First-principles data

crystal & space group & system & functional & remark & surface energy σ [J/m²] \\
\hline
Co1 Ni1 Si2 & Pmc2_1 & (010) slab, d_slab = 11.5 Å & DFT-PBEsol & - & 3.30 \\
In3 P1 Sb2 & I-4m2 & (100) slab, d_slab = 6.8 Å & PET-OMAD-S (machine-learned potential) & - & 0.49 \\
CrB-type CaSi & Cmcm & (001) slab, d_slab = 7.8 Å & DFT-PBEsol & doubtful: it includes the strain energy of another functional's geometry & 0.96 \\
Ag2 Ni1 Sn1 & P4/nmm & (100) slab, d_slab = 8.3 Å & DFT-PBEsol & - & 1.09 \\
Co1 Cu1 Sn2 & P-3m1 & (11-20) slab, d_slab = 6.0 Å & DFT-PBEsol & - & 1.31 \\
Al1 C1 In1 O1 & P3m1 & (11-20) slab, d_slab = 6.9 Å & DFT-PBEsol & - & 0.60 \\
half-Heusler TaFeSb & F-43m & (110) surface, 10.5 Å film & DFT-r2SCAN & doubtful & 2.24 \\
Zn2SiO4-II & - & (110) slab, d_slab = 7.5 Å & SevenNet-0 (machine-learned potential) & - & 0.84 \\